Sr16Ru15O48(100) in No. 2
functional: DFT-r2SCAN
surface energy: 1.17 J/m²

ordered CdSe0.2S0.8 in No. 160, N_{Se} defect
functional: r²SCAN+rVV10, against HSE06's band edges
defect's acceptor level, above the valence-band top: 0.51 eV
defect's deepest level, from the nearer band edge: 0.51 eV

ZnMnGeO4 in No. 148
functional: DFT-HSE06
net moment: 0.00 μB per atom

Co2SbTe in No. 187
functional: r²SCAN+rVV10
energy of formation: -0.04 eV per atom

α-quartz-type GaAsO4 in No. 152
functional: TASK
computed excess of the least direct gap over the band gap in TASK: 0.06 eV

chalcopyrite MgSnAs2 in No. 122, gap: G0W0, wavelength: 589, thickness: 500
functional: r²SCAN+rVV10 with independent particles and G0W0's gap, where absorption reaches 1 per μm
photon energy at which absorption reaches 1 per μm: 1.59 eV

Nb4VNi4P4 in No. 87
functional: DFT-r2SCAN
density: 7.70 g/cm³
energy above competing phases: -17 meV/atom
cohesive energy: 5.73 eV/atom
states at Fermi level: 0.45 per eV per atom

Ca2Pd2Bi in No. 71
functional: r²SCAN+rVV10
energy of formation: -0.78 eV per atom